With LDA, we obtain for perovskite BaZrO3 with 1 Al for Zr and 1 Ta for Zr in 8 formula units (lowest arrangement found, stress-free, space group P4/m, pseudocubic axes a ≤ b ≤ c) (remark: not checked against measurements; its symmetry isn't settled) a unit-cell dimension a of 4.100 Å, a lattice parameter b of 4.100 Å, a lattice constant c of 4.105 Å, a volume per f.u. of 69.00 Å³ and a ⟨B–X–B⟩ angle (B = octahedral cation, X = bridging anion) of 177.2 deg.
With LDA, we obtain for rock salt-type AlN:Mg,Ge (16.7% Mg, 16.7% Ge, relative to all cations) (stress-free, one quasi-random Al32Mg8Ge8N48 cell) (remark: not checked against measurements) an a-axis length of 4.073 Å.